| Crystal | Symmetry | Case | Functional | Remark | Defect formation energy [eV] |
|---|---|---|---|---|---|
| Nb5Cr4Al | #123 | neutral Al_Nb (8-fold site), 40-atom cell, from the pure elements | DFT-PBEsol | - | 0.45 |
| sodium hexafluorozirconate (Na2ZrF6) | #162 | neutral Na_i, 27-atom cell, from the pure elements | DFT (LDA) | doubtful: it includes the strain energy of another functional's geometry | 0.69 |
| Sr2Cu3Se2O2 | #139 | neutral V_Se, 36-atom cell, from the pure elements | DFT-HSE06 | doubtful: it includes the strain energy of another functional's geometry | 2.92 |
| Ga4N3As | #31 | neutral V_Ga (site 1 of 4), 32-atom cell, from the pure elements | DFT (LDA) | doubtful: it includes the strain energy of another functional's geometry | 4.73 |
| TaNb3W2C3 | #156 | neutral Ta_W (site 1 of 2), 36-atom cell, from the pure elements | BLYP | doubtful: it includes the strain energy of another functional's geometry | -0.67 |
| Mg4CdZn3O8 | #156 | neutral Cu_i, 48-atom cell, from the pure elements | DFT-PBEsol | - | 2.35 |
| ordered Cu7In0.5Ga0.5 | #123 | neutral Ga_Cu (site 2 of 5), 32-atom cell, from the pure elements | PET-OMAD-S (machine-learned potential) | - | -0.47 |
| In5As2Sb3 | C2/m | neutral In vacancy (site 3 of 3), 30-atom cell, from the pure elements | optPBE-vdW | doubtful: it includes the strain energy of another functional's geometry | 0.30 |
| In3Ga4As7 | R3 | neutral In vacancy, 28-atom cell, from the pure elements | optB88-vdW | doubtful: it includes the strain energy of another functional's geometry | 2.50 |
| RbK2I3 | P-3m1 | neutral Rb vacancy, 24-atom cell, from the pure elements | DFT-r2SCAN | - | 4.76 |
| RhNi4CuAl6 | #38 | neutral H_i, 24-atom cell, from the pure elements | DFT-PBEsol | - | 0.62 |
| SnGeSi3 | C2/m | neutral Si vacancy (next to 1 Ge and 3 Sn), 30-atom cell, from the pure elements | DFT-PBEsol | - | 0.98 |
| HfTiGe2O8 | #44 | neutral H_i, 24-atom cell, from the pure elements | AM05 | doubtful: it includes the strain energy of another functional's geometry | 0.36 |
| Co4B3 | #15 | neutral Co_B (9-fold site), 42-atom cell, B-rich | DFT-r2SCAN | - | 3.47 |
| FeAg2ZnO4 | P2/m | neutral Ag vacancy (site 1 of 2), 32-atom cell, from the pure elements | DFT-PBEsol | doubtful | 0.92 |
| MgHg3Te4 | Pmn21 | neutral Te vacancy (site 1 of 3), 32-atom cell, from the pure elements | PET-OMat-S (machine-learned potential) | - | 1.34 |
| aluminum sulfide (Al2S3) | #12 | neutral V_Al (6-fold site), 60-atom cell, Al-rich | DFT-r2SCAN | - | 6.40 |
| La2Ir3RhGe4 | P-4m2 | neutral H interstitial, 30-atom cell, from the pure elements | r2SCAN+SOC | doubtful: it includes the strain energy of another functional's geometry | 0.43 |
| Bi5SbSe2Te7 | #1 | neutral Bi_Te (site 6 of 7), 30-atom cell, from the pure elements | PET-OMat-S+D3(BJ) (machine-learned potential) | - | 1.19 |
| Sr4RuFeO8 | #65 | neutral V_O (next to 1 Fe), 28-atom cell, from the pure elements | DFT-HSE06 | doubtful: it includes the strain energy of another functional's geometry | 2.60 |
| MgLaSn6 | #123 | neutral Mg_La, 32-atom cell, from the pure elements | vdW-DF2 | doubtful: it includes the strain energy of another functional's geometry | 1.95 |
| In2Ga2P3As | #160 | neutral H_i, 48-atom cell, from the pure elements | DFT-HSE06 | doubtful: it includes the strain energy of another functional's geometry | 1.62 |
| NaHgF3 | R3c | neutral Na vacancy, 40-atom cell, from the pure elements | DFT-HSE06 | doubtful: it includes the strain energy of another functional's geometry | 6.61 |
| Mo3VS6Se2 | P3m1 | neutral O interstitial, 36-atom cell, from the pure elements | r2SCAN+D3(BJ) | doubtful: the cells may differ in a second way, such as a distortion that only some of them made, so their differences needn't come from the stated change | -0.68 |